Computed values

r²SCAN predicts that La3Zn2 [I4/mmm, tetragonal] has a volume per atom of 28.6 A^3/atom.
AM05 predicts that the (11-20) surface of Co2AuCu3Sn6 [P312] (7.0 Å film) (remark: doubtful: it includes the strain energy of another functional's geometry) has a surface energy of 1.12 J m-2.
r²SCAN gives As_S (site 2 of 6) in Cd7S6Se [R3m, rhombohedral] (1 in every 18 substituted) a unit cell dimension a of 4.181 angstrom, a unit-cell edge length c of 72.14 angstrom, an average of the 4 shortest interatomic distances from the doping site of 2.593 angstrom and a volume change per atom of 0.571 %.
LDA gives a neutral Zn vacancy (site 1 of 2) in MgCdZnO3 [P2/m] (24-atom cell) a theoretical largest Eg near the Fermi energy of 0.882 eV and a theoretical occupied-unoccupied gap of 0.000 eV.
PBEsol+D3(BJ) gives B4C2SeS [I-4, tetragonal] a strong-absorption onset (α = 10 μm⁻¹) of 3.930 eV, a spectral reflectance at 589 nm of 26.27 %, a 589 nm refractive index of 3.103, a k (589 nm) of 0.012, a 193 nm refractive index of 3.804 and a k (193 nm) of 2.612.
LDA gives N_S in Cs4SSe [R-3m, rhombohedral] (1 in every 4 substituted) (remark: doubtful: it includes the strain energy of another functional's geometry) an energy of substitution of 5.26 eV.
HSE12s predicts that BaMgCu2 [R-3m, rhombohedral] has a DOS near EF (about ±0.2 eV) of 0.523 states/eV per atom and a Fermi velocity averaged over the Fermi surface of 5.879 10⁵ m/s.
r²SCAN gives a (100) slab of HfCo2Al5 [I4/mmm, tetragonal] (d_slab = 3.9 Å) a surface energy of 2.25 J m-2.
WC gives the (100) surface of Cu2SiSeTe2 [Cmc21] (12.2 Å film) an electron affinity of 3.83 eV.
GGA-PBEsol predicts that Fe5CoPtNi5 [Cm, monoclinic] has a total magnetic moment per atom of 1.52 μ_B/atom.
MS-PBEl predicts that TiPd2Au4 [C2/m, monoclinic] has a DOS near EF (about ±0.4 eV) of 0.484 states/eV per atom.
LDA gives Sc2VAlO6 [R3] a largest atomic spin magnetic moment of 1.648 μ_B.